First-principles data

intergranular diffusion of H along the Σ5 (210)[001] symmetrical tilt boundary in fcc Al by GGA-PBEsol (remark: the same calculation in r2SCAN missed its lab check) -> ΔE_seg (reference: most stable solute site in bulk Al, negative = segregation favored) -0.30 eV